Calculated properties

Co5NiB2 [Pmn21], C substituting for B (site 2 of 2), site fraction 1/8
functional: DFT-HSE06
average DOS within approximately ±0.4 eV of the Fermi level: 0.222 states/eV per atom
spin polarization near E_F: -10.49 %
net spin magnetic moment per cell: 33.72 Bohr magnetons
largest atomic spin magnetic moment: 1.854 Bohr magnetons